Calculated properties

Q: What does r²SCAN+rVV10 give for MnFeCo4Ga2 (R3m) (R3m order with 75% unlike pairs) (remark: doubtful: it includes the strain energy of another functional's geometry)?
A: The formation energy from the elements is -0.26 eV per atom.

Q: What does r2SCAN give for In3Ga3P2As4 (P3m1)?
A: The formation energy from the elements is -0.39 eV per atom.

Q: What does TM give for VFe2Sn3 (Cmmm) (remark: doubtful: it includes the strain energy of another functional's geometry)?
A: The formation energy from the elements is -0.07 eV per atom.

Q: What does rev-vdW-DF2 give for SbInPAs (R3m) (remark: doubtful: the cells may differ in a second way, such as a distortion that only some of them made, so their differences needn't come from the stated change)?
A: The formation energy from the elements is 0.15 eV per atom.

Task: estimate the HSE06 result for Sn3Ge2Si (P3m1) (remark: doubtful: it includes the strain energy of another functional's geometry).
Answer: formation energy from the elements 0.14 eV per atom

Q: What does PBEsol give for SrYAuSe3 (Cmcm)?
A: The formation energy from the elements is -1.49 eV per atom.

Q: What does PBEsol+SOC give for LaAg3Al2 (P6/mmm) (remark: doubtful: it includes the strain energy of another functional's geometry)?
A: The formation energy from the elements is -0.30 eV per atom.

Q: What does RPA@r²SCAN give for MgCdCl2 (R-3m) (remark: doubtful: it includes the strain energy of another functional's geometry)?
A: The formation energy from the elements is -1.45 eV per atom.

Task: estimate the PBEsol result for Sr2CoPd3Ga4 (P-4m2).
Answer: formation energy from the elements -0.58 eV per atom

Task: estimate the BEEF-vdW result for C3H9Br2ITe (C2/c) (remark: doubtful: it includes the strain energy of another functional's geometry).
Answer: formation energy from the elements -0.21 eV per atom

Task: estimate the HSE06 result for LiGeBiSe3 (P3m1).
Answer: formation energy from the elements -0.55 eV per atom

Task: estimate the PET-OMat-S (machine-learned potential) result for MnFeCo2Ni4 (Pmm2).
Answer: formation energy from the elements -0.07 eV per atom